DFT results

When the (100) surface of NbGaGe in Fdd2 (slab: large) is calculated with RPBE, the E_ads(H) from RPBE is -0.20 eV.

When Y2Hf2N3 in R-3m, No. 166 is calculated with DFT-r2SCAN, the E_f is -1.61 eV/atom.